compound & symmetry & system & theory & density of states within about 0.2 eV of the Fermi level [states/eV per atom] & mean Fermi velocity [10⁵ m/s] & spin polarisation near the Fermi level [%] & largest spin moment on one atom [μB] & energy relative to the unstrained cell [meV/atom] & mean in-plane stress, positive in tension [GPa] \\
\hline
MnCo & Pm$\bar{3}$m, no. 221 & biaxially strained by +3.6% in the (110) plane & optB88-vdW & 0.917 & 3.159 & 80.33 & 2.873 & 30.54 & 11.04 \\